First-principles data

| compound | symmetry | theory | net magnetization [μB/atom] |
|---|---|---|---|
| CoVCl$_6$ | C2 | r²SCAN+U | 0.00 |
| FeNb2S6 | P63/mcm | r²SCAN+rVV10 | 0.00 |